CrB-type YSi by r2SCAN -> elastic constant (C11) 171 GPa, elastic constant (C12) 43.6 GPa, elastic constant (C13) 67.5 GPa, elastic constant (C22) 206 GPa, elastic constant (C23) 25.6 GPa, elastic constant (C33) 189 GPa
MgV2Ir3 [P4/mmm] by r2SCAN -> elastic constant (C11) 438 GPa, elastic constant (C12) 83.1 GPa, elastic constant (C13) 155 GPa, elastic constant (C33) 283 GPa, elastic constant (C44) 132 GPa, elastic constant (C66) 87.2 GPa
NiMn2SnO6 [P1] by r2SCAN+U -> elastic constant (C44) 63.1 GPa, elastic constant (C55) 95.1 GPa, elastic constant (C66) 63.5 GPa, elastic constant (C14) 21.9 GPa, elastic constant (C15) -0.6 GPa, elastic constant (C16) 1.3 GPa
SrGa2Al3 [C2/m] by r2SCAN -> elastic constant (C44) 29.6 GPa, elastic constant (C55) 36.8 GPa, elastic constant (C66) 22.3 GPa, elastic constant (C15) -10.7 GPa, elastic constant (C25) -2.2 GPa, elastic constant (C35) 1.7 GPa
CaAl2I8 [C2/m] by r2SCAN+rVV10 -> elastic constant (C44) 4.6 GPa, elastic constant (C55) 6.3 GPa, elastic constant (C66) 4.3 GPa, elastic constant (C15) -1.8 GPa, elastic constant (C25) 0.5 GPa, elastic constant (C35) 1.2 GPa
Ag3CuIn4Te8 [P-4] by r2SCAN+rVV10 -> elastic constant (C16) 0.1 GPa
BaPdBi [P63/mmc] by r2SCAN+rVV10 -> elastic constant (C11) 93.1 GPa, elastic constant (C12) 69.2 GPa, elastic constant (C13) 26.5 GPa, elastic constant (C33) 61.8 GPa, elastic constant (C44) 20.7 GPa
C14 Ti2Ni3Si by r2SCAN -> elastic constant (C11) 358 GPa, elastic constant (C12) 101 GPa, elastic constant (C13) 123 GPa, elastic constant (C33) 371 GPa, elastic constant (C44) 87.7 GPa
Mg5Pd4Zn [P4/mmm] by r2SCAN -> elastic constant (C11) 106 GPa, elastic constant (C12) 93.6 GPa, elastic constant (C13) 72.8 GPa, elastic constant (C33) 125 GPa, elastic constant (C44) 62.7 GPa, elastic constant (C66) 62.0 GPa
AuIn4 [Ccce] by r2SCAN -> elastic constant (C11) 69.5 GPa, elastic constant (C12) 43.9 GPa, elastic constant (C13) 43.7 GPa, elastic constant (C22) 71.7 GPa, elastic constant (C23) 40.3 GPa, elastic constant (C33) 67.9 GPa
Nb2V5Mo5 [C2/m] by r2SCAN -> elastic constant (C46) 15.4 GPa
SrRh4In2Ge4 [I-42m] by r2SCAN -> elastic constant (C11) 220 GPa, elastic constant (C12) 52.7 GPa, elastic constant (C13) 93.0 GPa, elastic constant (C33) 209 GPa, elastic constant (C44) 75.7 GPa, elastic constant (C66) 53.5 GPa
Tm2YbS4 [Pnma] by r2SCAN -> elastic constant (C44) 25.8 GPa, elastic constant (C55) 40.0 GPa, elastic constant (C66) 53.0 GPa
C6H12FeN8O8 [P-1] by r2SCAN+rVV10 -> elastic constant (C45) 3.4 GPa, elastic constant (C46) 0.1 GPa, elastic constant (C56) 0.9 GPa
Zn2TeSe [Cm] by r2SCAN+rVV10 -> elastic constant (C46) 7.8 GPa
Zr3Ta [Pmmn] by r2SCAN -> elastic constant (C44) 60.6 GPa, elastic constant (C55) 49.1 GPa, elastic constant (C66) 38.7 GPa